Computed values

HNEt2 adsorbed on fluorinated monoclinic HfO2(-111), with 18.3 F per nm² (molecularly adsorbed at 0.76 per nm²) was studied in r²SCAN+rVV10 (remark: the surface is metastable, as it has a lower form; a bond of the surface opens), where its length of the shortest adsorbate-to-surface N-Hf bond equals 2.46 Å, its N-H(ads)···F hydrogen bond length (shortest, H···F) equals 1.90 Å, its largest change in carbon-nitrogen bond length on adsorption equals 0.054 Å and its largest change in carbon-hydrogen bond length on adsorption equals -0.019 Å.